Ag2CuBr3 [P3m1]; r²SCAN+rVV10; hole mass (in the ab plane): 1.3 m_e
SnTl2MnPo4 [I-42m]; r²SCAN+rVV10; hole mass (in the ab plane): 0.37 m_e; hole mass (along c): 1.9 m_e